Computed values

DFT-HSE06 predicts that Mg5SSeTe3 (space group R3m) (-1.6% uniaxial strain along [0001]) has a calculated smallest valence-to-conduction band gap at the same k-point of 2.606 eV.

DFT-PBEsol gives B2 NiAl (space group Pm-3m) a density of states within about 0.2 eV of the Fermi energy of 0.416 states/eV per atom and a mean carrier speed at the Fermi energy of 6.968 10⁵ m/s.

OFR2 gives In3BN2P2 (space group P-4m2) an E_f of -0.06 eV/atom.

DFT-PBEsol gives Cs2Pb2O3 (space group I213) a relative permittivity εr (electronic contribution, averaged over directions) of 4.809, a mean long-wavelength refractive index of 2.193 and a double refraction (ne − no) of 0.000.

DFT-r2SCAN predicts that AgMgCuS2 (space group Pccm) (at 1.5 GPa) has a lowest zone-centre optic mode frequency (negative when imaginary) of 18.50 cm-1.

rigid-ion Morse (force field) predicts that Sr2CaO3 (space group P-3m1) (-1% biaxial strain in the (0001) plane) (remark: without LO-TO splitting) has a top zone-centre optical mode of 514 cm-1.

DFT-PBEsol predicts that Na2LiTlI4 (space group Cmmm) has a volume of 33.0 Å^3/atom.

DFT-PBEsol predicts that MgLaNi2Si2 (space group P-3m1) has an E_f of -0.65 eV/atom.

evGW0@r²SCAN predicts that RbMgAsBr5Cl (space group P1) has a calculated Eg of 5.35 eV.

DFT-HSE06 predicts that Ca2YS3 (space group P-3m1) has an elastic modulus C33 of 124.2 GPa, an elastic modulus C44 of 59.64 GPa, a Hill-averaged Poisson ratio of 0.222, an isotropic aggregate VP of 6.437 km/s, a vt (polycrystal) of 3.847 km/s and a Debye temperature derived from elastic moduli of 451.5 K.

DFT-HSE06 gives Si4C3Ge (space group I-42m) (+1.6% uniaxial strain along [001], other dimensions held) a calculated Eg of 0.80 eV.

DFT-r2SCAN predicts that Zr3NiCu2Al3 (space group P-62m) has a density of states within about 0.2 eV of the Fermi energy of 0.466 states/eV per atom.

DFT-PBEsol predicts that TiSi3C4 (space group P3m1) has a calculated Eg of 1.00 eV.

M11-L predicts that V3Ir (space group Fm-3m) has a density of states within about 0.2 eV of the Fermi energy of 0.527 states/eV per atom and a mean carrier speed at the Fermi energy of 2.618 10⁵ m/s.

optB86b-vdW predicts that WPt2 (space group I4/mmm) has an E_f of -0.21 eV/atom.

DFT-HSE06 gives chalcopyrite CuBSe2 (remark: doubtful: it includes the strain energy of another functional's geometry) an E_f of -0.24 eV/atom.

PET-MAD-S 1.6 (machine-learned potential) predicts that CaMgS2 (space group P4/mmm) has a Debye temperature derived from elastic moduli of 508.4 K.

DFT-PBEsol gives Ba10MgCd (space group I4/mmm) a lowest zone-centre optic mode frequency (negative when imaginary) of 27.17 cm-1.

DFT-r2SCAN gives La2NiP2 (space group I4/mmm) (+3% biaxial strain in the (100) plane) a volume of 26.0 Å^3/atom.

DFT-HSE06 gives TaV2 (space group I4/mmm) (on the lattice of ZrV2) a calculated Eg of 0.00 eV. In the lab, unstrained TaV2 (C-15, Fd-3m) shows a band gap of 0 eV (a metal, no gap).

DFT-r2SCAN gives Mg2Pd3Zn (space group P4/mmm) a density of states within about 0.2 eV of the Fermi energy of 0.292 states/eV per atom, a directionally averaged bare plasma frequency of 6.744 eV, an intraband plasma frequency ωp (E ∥ ab) of 6.189 eV, an unscreened plasma frequency along c of 7.735 eV, a ρ × λ (directional average) of 12.10 10⁻¹⁶ Ω m² and a ρλ figure of merit for basal-plane transport of 13.68 10⁻¹⁶ Ω m².

DFT-r2SCAN gives Na2HfCl2Br4 (space group C2/m) an ε(0) of 7.0.

DFT-PBEsol gives K2SiCl6 (space group Fm-3m) an electron effective mass of 0.53 m_e.

DFT-r2SCAN gives SrPdO3 (space group C2/m) (-1% biaxial strain in the (010) plane) (remark: without LO-TO splitting) a top zone-centre optical mode of 624 cm-1.